First-principles data

Within r2SCAN, Pt3Zn2O8 (C2/m) is found to have an electron effective mass m* of 0.97 mₑ. KLiZnTe2 (No. 12) was studied in r2SCAN, where its electron effective mass m* equals 0.21 mₑ. A freestanding sheet of InRhF6 (No. 12) (layer count 2) was studied in optB88-vdW, where its electron effective mass m* equals 1.56 mₑ. Within rev-vdW-DF2, Hf2TeS3Cl4 (No. 8) (remark: doubtful) is found to have an electron effective mass m* of 0.78 mₑ.